NaGaO2 in Pna21
functional: r²SCAN
density: 3.95 g/cm^3
E_compound − E_competing phases: -118 meV per atom
cohesive energy (E_coh): 4.46 eV per atom
experiment: density = 3.91 g/cm³ (β-NaFeO2 type)

3R-calcium disilicide in R-3m, #166
functional: r2SCAN+rVV10
density: 2.39 g/cm^3
cohesive energy (E_coh): 4.39 eV per atom
DOS(E_F): 0.224 per eV per atom
experiment: CaSi2 (C12, R-3m): density = 2.5 g/cm³

LiAlH4 (lithium aluminum hydride) in I-4, #82
functional: r2SCAN+rVV10
density: 0.76 g/cm^3
cohesive energy (E_coh): 2.62 eV per atom
experiment: LiAlH4 (P21/c): density = 0.917 g/cm³ (relative density), cohesive energy = 1472.7 kJ/mol (standard enthalpy of atomisation at 298 K)

Sn(SeO3)2 (tin(IV) selenite) in P21/c, #14
functional: r²SCAN
density: 4.57 g/cm^3
E_compound − E_competing phases: -43 meV per atom
cohesive energy (E_coh): 3.95 eV per atom
experiment: density = 4.68 g/cm³ (β, monoclinic, single crystal, calculated from X-ray cell)

Hf2TiSb in I-4
functional: r²SCAN
density: 10.37 g/cm^3
E_compound − E_competing phases: 36 meV per atom
cohesive energy (E_coh): 5.41 eV per atom
DOS(E_F): 0.65 per eV per atom

LiPd2Al in Fm-3m, #225
functional: r²SCAN
density: 7.66 g/cm^3
E_compound − E_competing phases: -40 meV per atom
cohesive energy (E_coh): 4.15 eV per atom
DOS(E_F): 0.42 per eV per atom

Ba3HfSb2O9 in P3m1
functional: r²SCAN
density: 7.16 g/cm^3
E_compound − E_competing phases: 68 meV per atom
cohesive energy (E_coh): 5.55 eV per atom

Cu3NbSe3S in R3m
functional: r2SCAN+rVV10
density: 5.31 g/cm^3
E_compound − E_competing phases: -1 meV per atom
cohesive energy (E_coh): 4.40 eV per atom

LiH (lithium hydride) in P63/mmc, #194
functional: r²SCAN
density: 0.81 g/cm^3
experiment: LiH (rock salt, Fm-3m): density = 0.77 g/cm³ (X-ray density)

BiTi2NS2 in R-3m
functional: r²SCAN
density: 6.27 g/cm^3
E_compound − E_competing phases: 99 meV per atom
cohesive energy (E_coh): 5.02 eV per atom
DOS(E_F): 0.35 per eV per atom

CsMnAuTe2 in Cmme
functional: r2SCAN+rVV10
density: 6.35 g/cm^3
E_compound − E_competing phases: 8 meV per atom
cohesive energy (E_coh): 3.34 eV per atom

LiZnP in F-43m
functional: r²SCAN
density: 3.69 g/cm^3
E_compound − E_competing phases: -132 meV per atom
cohesive energy (E_coh): 2.80 eV per atom

ZrTiGa in P63/mmc, #194
functional: GGA-PBEsol
density: 6.54 g/cm^3
DOS(E_F): 1.16 per eV per atom

La2ReOs3 in P63/mmc, #194
functional: r²SCAN
density: 14.86 g/cm^3
E_compound − E_competing phases: 123 meV per atom
cohesive energy (E_coh): 6.65 eV per atom
DOS(E_F): 1.12 per eV per atom

Ba2N3 in P-1
functional: DFT-LDA
density: 4.92 g/cm^3
DOS(E_F): 0.65 per eV per atom

LiPO3 (lithium metaphosphate) in Cc, #9
functional: r²SCAN
density: 2.07 g/cm^3
E_compound − E_competing phases: 16 meV per atom
cohesive energy (E_coh): 5.14 eV per atom
experiment: LiPO3 (phase not stated): density = 2.461 g/cm³